When Mg2CdZnTe4 (space group R3m) is calculated with PBEsol, the computed smallest direct gap is 1.161 eV.
When hexagonal SnGe (10$\bar{1}$0) (space group P6$_{3}$mc, no. 186) (11.2 Å film, hydrogen-capped) is calculated with HSE12s, the computed smallest direct gap is 0.985 eV.